With r2SCAN meta-GGA, we obtain for the (121) surface of Sr2NiNbO6 in I4/m a specific surface energy of 1.17 J/m^2.
Calculations on a (111̄) slab of AsBi₈In₃IrO₂₈Ta₃ in P1 with r2SCAN meta-GGA (remark: may be polar) yield a specific surface energy of 0.91 J/m^2.
With r2SCAN meta-GGA, we obtain for a (100) slab of Al₂BRe₃ in P4₁32 (remark: perhaps lowered by a distortion) a specific surface energy of 2.03 J/m^2.
With r2SCAN+U, we obtain for a (211̄) slab of Ge₂MoO₆ in P2₁/c a specific surface energy of 1.33 J/m^2.
Calculations on a (101) slab of ordered ZrGe₀.₇₅Si₁.₂₅ in Amm2 with r2SCAN meta-GGA yield a specific surface energy of 1.35 J/m^2.
Calculations on the (001) surface of InSe in Pnnm with r2SCAN+rVV10 yield a specific surface energy of 0.52 J/m^2.
With r2SCAN+rVV10, we obtain for a (101) slab of Ga₂Mg₂₉Te₃₂ in P4̄2m (remark: may be polar) a specific surface energy of 0.57 J/m^2.
With r2SCAN meta-GGA, we obtain for a (110) slab of GAG garnet a specific surface energy of 2.09 J/m^2.
With r2SCAN+rVV10, we obtain for a (130) slab of ordered AlSb₀.₅As₀.₅ in Pmc2₁ a specific surface energy of 0.76 J/m^2.
With r2SCAN+rVV10, we obtain for a (112) slab of AcSi₂ in P4₂/mmc a specific surface energy of 0.85 J/m^2.
Calculations on a (100) slab of AgCu₃O₄ in Cmmm with r2SCAN meta-GGA yield a specific surface energy of 0.81 J/m^2.
Calculations on a (010) slab of K₂S₅Sn₂ in C2/c with r2SCAN meta-GGA yield a specific surface energy of 0.21 J/m^2.
Calculations on a (113̄) slab of Pt₅Si₄ in P2₁/m with DFT-LDA yield a specific surface energy of 1.70 J/m^2.
Calculations on the (201) surface of Ga2AlN3 in P-4m2 with r2SCAN meta-GGA (remark: may be polar) yield a specific surface energy of 2.35 J/m^2.
Calculations on a (110) slab of Ru₃Ta in Pm3̄m with r2SCAN meta-GGA yield a specific surface energy of 2.80 J/m^2.
Calculations on a (100) slab of GeH₂Si₄ in Cmcm with r2SCAN+D4 yield a specific surface energy of 0.09 J/m^2.
Calculations on a (202̄3) slab of AuBaSi in P6₃/mmc with r2SCAN meta-GGA yield a specific surface energy of 0.72 J/m^2.
Calculations on the (10-14) surface of Ti3C in R-3m with r2SCAN meta-GGA yield a specific surface energy of 2.30 J/m^2.
With r2SCAN+rVV10, we obtain for a (101̄1) slab of double perovskite MgO₆Pb₂Te in R3̄ a specific surface energy of 1.10 J/m^2.
With r2SCAN meta-GGA, we obtain for a (100) slab of B2 RuTi in Pm3̄m a specific surface energy of 2.98 J/m^2.
Calculations on the (011) surface of Cd21NiSe22 in P-1 (no spin) with r2SCAN meta-GGA yield a specific surface energy of 0.34 J/m^2.
With r2SCAN meta-GGA, we obtain for a (112) slab of Al₂CuN₄P in I4̄2m (remark: may be polar) a specific surface energy of 2.60 J/m^2.
With DFT (PBEsol), we obtain for the (201) surface of PdPt3Hg4 in P4/mmm a specific surface energy of 1.00 J/m^2.
With r2SCAN+rVV10, we obtain for the (11-22) surface of ZnIn2As2Te in P3m1 a specific surface energy of 0.76 J/m^2.